| Crystal | Symmetry | Case | Method | Remark | Result |
|---|---|---|---|---|---|
| Co5NbTe4 | Cm | - | DFT (r2SCAN) | - | maximum local moment m_max 1.88 μ_B; magnetisation μ0M 0.12 T |
| hexagonal Pd₃Pt₃Sn₂ | P6₃/mmc, no. 194 | - | DFT (r2SCAN) | - | volumetric mass density 14.65 g/cm^3; signed distance to the hull of all other phases (positive above) 34 meV/atom; cohesive energy Ec 4.89 eV per atom; DOS at EF 0.33 per eV per atom |
| K3NiO2 | P41212 | - | DFT (r2SCAN) | - | volumetric mass density 2.77 g/cm^3; signed distance to the hull of all other phases (positive above) -26 meV/atom; cohesive energy Ec 3.31 eV per atom |
| orthorhombic ordered Ti₃In₀.₅Ga₀.₅(0 1 0) surface | Cmmm, no. 65 | - | DFT (r2SCAN) | - | γ_surf 1.80 J m-2 |
| rhombohedral Hf₅W₂C₆O₂ | R-3m, no. 166 | - | DFT (r2SCAN) | - | total magnetic moment per atom 0.00 μ_B/atom |
| Ti4Fe5Sb4 | P-43m | compare: mixture | PBEsol against the same mixture relaxed again | - | PBEsol energy relative to the mixture of competing phases -95 meV/atom |
| orthorhombic ordered Ba₀.₅Sr₀.₅Ge | Pmmn, no. 59 | - | DFT (r2SCAN) | - | modulus of elasticity in shear 24 GPa; elastic modulus 59 GPa |
| Dy3Sc2Ga3O12 | Ia-3d | - | hybrid DFT (HSE06) | 4f levels left out | computed bandgap 5.47 eV |
| trigonal CaPtMoO₆ | P312, no. 149 | - | hybrid DFT (HSE06) | - | computed Eg (direct) 2.89 eV; computed Eg (with SOC) 2.51 eV |
| monoclinic CaY₃Sb₄S₁₂ | Pm, no. 6 | - | r2SCAN+rVV10 | - | modulus of elasticity in shear 24 GPa; elastic modulus 62 GPa |
| cubic Y₂PdPb₆ | Fm-3m, no. 225 | - | DFT (r2SCAN) | - | volume per atom 28.9 Å³ per atom |
| orthorhombic Na₂BaCuGaSi₃ | Pmn2₁, no. 31 | - | hybrid DFT (HSE06) | - | computed Eg (direct) 0.71 eV; computed Eg (with SOC) 0.60 eV |
| trigonal ZnSnTeO₆ | P312, no. 149 | - | DFT (r2SCAN) | - | total magnetic moment per atom 0.00 μ_B/atom |
| tetragonal CsAl₇O₂N₆ | I-4m2, no. 119 | - | r2SCAN+rVV10 | - | total magnetic moment per atom 0.00 μ_B/atom |
| Hf3H2Te2 | I41/acd | - | DFT (r2SCAN) | - | ΔHf -0.62 eV per atom |
| orthorhombic TaMoBC | Cmcm, no. 63 | - | DFT (r2SCAN) | - | volume per atom 10.7 Å³ per atom |
| Ti2PbBi | C2 | - | DFT (r2SCAN) | - | ΔHf -0.07 eV per atom |
| tetragonal NiTi₄O₁₀(2 1 1) surface | I4₁/a, no. 88 | on: cation | DFT (r2SCAN) | - | H₂O adsorption energy (ΔE_ads) at a cationic metal or metalloid center -0.99 eV; NH₃ adsorption energy (ΔE_ads) at a cationic metal or metalloid center -1.76 eV; H₂O adsorption energy minus NH₃ adsorption energy on a metal/metalloid cation 0.78 eV |
| orthorhombic TiV₂C₂ | Fddd, no. 70 | neutral C-site vacancy (v_C), at the C-rich extreme | DFT (r2SCAN) | - | E_form 2.12 eV |
| tetragonal ordered Na₁.₅Li₁.₅Sb | P-4m2, no. 115 | - | r2SCAN+rVV10 | - | total magnetic moment per atom 0.00 μ_B/atom |
| orthorhombic CdAl₂SeS₃(0 0 1) surface | Pnma, no. 62 | - | r2SCAN+rVV10 | - | valence band maximum below the vacuum level 6.37 eV |
| hexagonal palladium silicide | - | - | DFT (r2SCAN) | - | bulk modulus B0 192 GPa |
| monoclinic Zr₂N₂Po | P2₁/m, no. 11 | - | r2SCAN+rVV10 | - | volumetric mass density 7.37 g/cm^3; cohesive energy Ec 6.38 eV per atom |
| trigonal BiRu₂O₆(10-11) surface | P-31m, no. 162 | - | r2SCAN+rVV10 | - | γ_surf 1.02 J m-2 |
| Zn3TeS2 | Cc | (010) surface | band alignment in G0W0 (on r2SCAN's bands) | - | G0W0 ionization potential 6.71 eV; EA (G0W0, most stable surface) 3.76 eV |
| tetragonal Li₃FeAl₂O₆ | P4₃2₁2, no. 96 | - | r2SCAN+U | - | volume per atom 10.8 Å³ per atom |
| monoclinic YOBr (yttrium oxybromide) | C2/m, no. 12 | - | DFT (r2SCAN) | - | computed bandgap 4.20 eV |
| ScNbC2 | R-3m | - | r2SCAN+rVV10 | - | bulk modulus B0 238 GPa |
| NaSrSbO4 | P21/c | - | DFT (r2SCAN) | - | volume per atom 13.8 Å³ per atom |
| Ga7Al9SiAs15 | R3m | - | DFT (r2SCAN) | - | total magnetic moment per atom 0.00 μ_B/atom |
| LiCdAl3As4 | P-43m | (211) surface | DFT (r2SCAN) | perhaps lowered by a distortion | γ_surf 0.85 J m-2 |
| tetragonal Ti₆Ni₁₇Si₇ | I4mm, no. 107 | - | DFT (r2SCAN) | - | volume per atom 11.6 Å³ per atom |